Computed values

According to HISS, beta-WB in Cmcm (-2.4% uniaxial strain along [010]) has a density of states within about 0.2 eV of the Fermi level of 0.285 states/eV per atom, a mean Fermi velocity of 8.394 10⁵ m/s, an energy relative to the unstrained cell of 9.633 meV/atom and a uniaxial stress, positive in tension of -13.06 GPa.
According to hybrid DFT (HSE06), orthorhombic Ti₂RhAl₅ in Cmmm, orthorhombic has a density of states within about 0.2 eV of the Fermi level of 0.454 states/eV per atom.
At the DFT (r2SCAN) level, orthorhombic Nb₅Cr in Cmmm, orthorhombic shows a density of states within about 0.2 eV of the Fermi level of 1.227 states/eV per atom.
At the HISS level, monoclinic InGa₂AlN₂Sb₂ in Pm, monoclinic shows a density of states within about 0.2 eV of the Fermi level of 0.209 states/eV per atom.
At the DFT-LDA level, orthorhombic WOF₃ in Cmcm, orthorhombic (ε_biax = +1.6% in the (100) plane) shows a density of states within about 0.2 eV of the Fermi level of 0.864 states/eV per atom.
According to HSEsol, tetragonal VSb₂ in I4/mcm, tetragonal (in the unit cell of FeSb₂) has a density of states within about 0.2 eV of the Fermi level of 0.471 states/eV per atom.
According to PBEsol+D3(BJ), tetragonal CaCuO₂ in P4/mmm, tetragonal (uniaxially strained by +1% along [100]) has a density of states within about 0.2 eV of the Fermi level of 0.178 states/eV per atom and a mean Fermi velocity of 6.639 10⁵ m/s.
At the DFT (PBEsol) level, NiVF6 in R-3 (on the lattice of NiWF6) shows a density of states within about 0.2 eV of the Fermi level of 1.020 states/eV per atom, a spin polarisation near the Fermi level of 73.92 % and a largest spin moment on one atom of 1.648 μB.